Computed values

amorphous indium gallium oxide with an atomic In:Ga ratio of 3:1, O atom (bonded to 4 Ga; 3.19 Å from the defect) at interstitial H (charge +1; as a hydroxyl; nearest metals In at 2.4 Å, Ga at 2.6 Å, In at 2.7 Å, In at 2.9 Å and Ga at 3.2 Å) / r2SCAN (remark: such values missed their lab check; a learned potential made the glass) / C_Q (e²qQ/h) of ¹⁷O 2.76 MHz / asymmetry parameter η of the electric field gradient tensor 0.43
amorphous oxide with a metal composition of In:Ga:Zn = 4:2:3, O atom (bonded to 1 In, 1 Ga and 1 Zn; 3.76 Å from the defect) at an O vacancy holding two H (charge +2; as one H on metal and a hydroxyl; the missing O was bonded to 4 In; nearest metals In at 2.1 Å, In at 2.3 Å, In at 2.6 Å, In at 2.6 Å and In at 3.3 Å) / r2SCAN (remark: such values missed their lab check; a learned potential made the glass; the sign means little, as η is near 1) / C_Q (e²qQ/h) of ¹⁷O 4.26 MHz / asymmetry parameter η of the electric field gradient tensor 0.91
amorphous In-Ga-Zn oxide (In:Ga:Zn = 2:1:2), O atom (bonded to 1 In and 3 Zn; 3.88 Å from the defect) at interstitial H (charge +1; as a hydroxyl; nearest metals Ga at 2.3 Å, Ga at 2.5 Å, Zn at 2.7 Å, Ga at 3.3 Å and In at 3.3 Å) / HSE06 on r²SCAN geometries (remark: such values missed their lab check; a learned potential made the glass; includes a lasting rearrangement of the glass) / C_Q (e²qQ/h) of ¹⁷O -1.69 MHz
amorphous In-Zn oxide (In:Zn = 1:1), O atom (bonded to 1 In and 3 Zn; 3.02 Å from the defect) at an O vacancy (charge +2; the missing O was bonded to 1 In and 3 Zn; nearest metals Zn at 1.9 Å, In at 2.1 Å, Zn at 2.2 Å, Zn at 3.1 Å and Zn at 3.2 Å) / LAK on r²SCAN geometries (remark: such values missed their lab check; a learned potential made the glass) / C_Q (e²qQ/h) of ¹⁷O 1.41 MHz
low-density amorphous structure of InGaZnO4 at 4.75 grams per cubic centimetre, O atom (bonded to 2 In and 1 Ga; 3.03 Å from the defect) at an O vacancy (charge +2; the missing O was bonded to 2 In and 1 Ga; nearest metals In at 1.9 Å, In at 2.5 Å, Ga at 2.7 Å, Ga at 3.4 Å and In at 3.8 Å) / HSE06 on r²SCAN geometries (remark: such values missed their lab check; a learned potential made the glass) / C_Q (e²qQ/h) of ¹⁷O 5.26 MHz
amorphous gallium zinc oxide with an atomic Ga:Zn ratio of 5:1, O atom (bonded to 2 Ga and 1 Zn at 1.82 to 1.91 Å), pristine, quenched model 1 / LAK on r²SCAN geometries (remark: such values missed their lab check; a learned potential made the glass) / C_Q (e²qQ/h) of ¹⁷O 5.43 MHz
amorphous indium zinc oxide with an atomic In:Zn ratio of 1:3, O atom (bonded to 1 In and 3 Zn; 3.58 Å from the defect) at an O vacancy (charge +2; the missing O was bonded to 4 Zn; nearest metals Zn at 2.4 Å, Zn at 2.5 Å, Zn at 2.5 Å, Zn at 2.6 Å and Zn at 2.8 Å) / HSE06 on r²SCAN geometries (remark: such values missed their lab check; a learned potential made the glass) / C_Q (e²qQ/h) of ¹⁷O 3.14 MHz
amorphous oxide with a metal composition of In:Ga:Zn = 1:4:1, O atom (bonded to 1 In and 2 Ga at 1.87 to 2.39 Å), pristine, quenched model 1 / r2SCAN (remark: such values missed their lab check; a learned potential made the glass) / C_Q (e²qQ/h) of ¹⁷O 4.81 MHz / asymmetry parameter η of the electric field gradient tensor 0.84
amorphous oxide with a metal composition of In:Ga:Zn = 1:1:2, O atom (bonded to 1 In, 1 Ga and 2 Zn; 2.65 Å from the defect) at an O vacancy (charge 0; the missing O was bonded to 1 In, 1 Ga and 1 Zn; nearest metals Ga at 1.4 Å, In at 1.8 Å, Zn at 2.4 Å, Zn at 3.2 Å and Zn at 3.3 Å) / r2SCAN (remark: such values missed their lab check; a learned potential made the glass) / C_Q (e²qQ/h) of ¹⁷O -3.36 MHz / asymmetry parameter η of the electric field gradient tensor 0.53
amorphous oxide with a metal composition of In:Ga:Zn = 1:3:2, O atom (bonded to 1 In, 1 Ga and 2 Zn; 2.52 Å from the defect) at an O vacancy holding one H (charge -1; as H on metal; the missing O was bonded to 1 In and 2 Ga; nearest metals Ga at 1.5 Å, Ga at 1.7 Å, In at 2.7 Å, Zn at 3.1 Å and In at 3.5 Å) / HSE06 on r²SCAN geometries (remark: such values missed their lab check; a learned potential made the glass; metals trap two of the electrons, and in HSE06 such forms are almost never as stable as charge +1; the sign means little, as η is near 1) / C_Q (e²qQ/h) of ¹⁷O 2.66 MHz
amorphous In-Ga-Zn oxide (In:Ga:Zn = 10:1:1), O atom (bonded to 3 In at 2.01 to 2.17 Å), defect-free, quenched sample 3 / r²SCAN with semicore states (remark: such values missed their lab check; a learned potential made the glass) / C_Q (e²qQ/h) of ¹⁷O 5.37 MHz
amorphous oxide with a metal composition of In:Ga:Zn = 4:1:1, O atom (bonded to 1 In, 2 Ga and 1 Zn; 3.80 Å from the defect) at interstitial H (charge -1; as a hydroxyl; nearest metals Zn at 2.3 Å, Ga at 2.5 Å, In at 2.5 Å, Zn at 2.7 Å and Ga at 2.8 Å) / HSE06 on r²SCAN geometries (remark: such values missed their lab check; a learned potential made the glass; it may ionize in a larger cell; metals trap two of the electrons, and in HSE06 such forms are almost never as stable as charge +1) / C_Q (e²qQ/h) of ¹⁷O -2.33 MHz
amorphous indium zinc oxide with an atomic In:Zn ratio of 1:2, O atom (bonded to 2 In and 2 Zn; 2.86 Å from the defect) at an O vacancy (charge +2; the missing O was bonded to 3 In and 1 Zn; nearest metals In at 2.3 Å, Zn at 2.5 Å, In at 2.7 Å, In at 3.2 Å and In at 3.3 Å) / HSE06 on r²SCAN geometries (remark: such values missed their lab check; a learned potential made the glass) / C_Q (e²qQ/h) of ¹⁷O 3.28 MHz
amorphous oxide with a metal composition of In:Ga:Zn = 1:1:4, O atom (bonded to 1 In and 3 Zn; 3.87 Å from the defect) at interstitial H (charge -1; as a hydroxyl; nearest metals Ga at 2.4 Å, Zn at 2.5 Å, Zn at 2.6 Å, Ga at 2.8 Å and Ga at 3.0 Å) / HSE06 on r²SCAN geometries (remark: such values missed their lab check; a learned potential made the glass; it may ionize in a larger cell; metals trap two of the electrons, and in HSE06 such forms are almost never as stable as charge +1) / C_Q (e²qQ/h) of ¹⁷O 1.77 MHz
amorphous oxide with a metal composition of In:Ga:Zn = 2:1:1, O atom (bonded to 2 In and 2 Zn; 3.97 Å from the defect) at an O vacancy (charge 0; the missing O was bonded to 1 Ga and 2 Zn; nearest metals Ga at 1.6 Å, Zn at 1.6 Å, Zn at 2.8 Å, Zn at 3.0 Å and Zn at 3.3 Å) / HSE06 on r²SCAN geometries (remark: such values missed their lab check; a learned potential made the glass) / C_Q (e²qQ/h) of ¹⁷O 1.73 MHz
amorphous oxide with a metal composition of In:Ga:Zn = 2:3:1, O atom (bonded to 2 Ga and 1 Zn; 3.33 Å from the defect) at an O vacancy (charge +2; the missing O was bonded to 1 In and 2 Ga; nearest metals Ga at 2.2 Å, In at 2.3 Å, Ga at 2.4 Å, Ga at 3.4 Å and Zn at 3.5 Å) / r2SCAN (remark: such values missed their lab check; a learned potential made the glass) / C_Q (e²qQ/h) of ¹⁷O 5.56 MHz / asymmetry parameter η of the electric field gradient tensor 0.46